Calculated properties

[r²SCAN + Landauer transport] Mn-doped Σ7 (321)[-111] symmetric tilt grain boundary of bcc Mo, sitting substitutionally on Mo positions, solute excess counted as 2.69 solute atoms per nm² (remark: this method missed its lab check on pure metals' clean boundaries; the solute changed the boundary's structure; the functionals differ widely on the added resistance; what a magnetic solute adds depends strongly on the functional; the functionals differ on the solute's moment; may not be converged): additional specific resistance due to the solute = 0.178 fΩ m², AR = 0.945 fΩ m², mean electron reflectance = 52.9 %, ballistic Landauer conductance per unit area = 0.5602 ×10¹⁵ S/m²
[LAK + Landauer transport] Ru substituting for Ni at the Σ3 (111)[1-10] symmetric tilt grain boundary in CsCl-type NiAl, 3.52 solute atoms per nm² (remark: the same calculation in r2SCAN missed its lab check on pure metals' clean boundaries; may not be converged): additional specific resistance due to the solute = 0.219 fΩ m², AR = 0.937 fΩ m², mean electron reflectance = 50.3 %, ballistic Landauer conductance per unit area = 0.5364 ×10¹⁵ S/m²
[r²SCAN + Landauer transport] L12 Al3Sc Σ5 (310)[001] symmetric tilt boundary with Zn replacing Sc, 1.89 at/nm² of solute (remark: this method missed its lab check on pure metals' clean boundaries; may not be converged): additional specific resistance due to the solute = -0.12 fΩ m², AR = 1.67 fΩ m², mean electron reflectance = 49.2 %, ballistic Landauer conductance per unit area = 0.2944 ×10¹⁵ S/m²
[LAK + Landauer transport] Ag at a (11-21)[1-100] STGB in hcp Ru, sitting substitutionally on Ru positions, solute excess counted as 2.39 solute atoms per nm² (remark: the same calculation in r2SCAN missed its lab check on pure metals' clean boundaries; may not be converged): additional specific resistance due to the solute = 0.117 fΩ m², AR = 0.515 fΩ m², mean electron reflectance = 44.7 %, ballistic Landauer conductance per unit area = 0.8688 ×10¹⁵ S/m²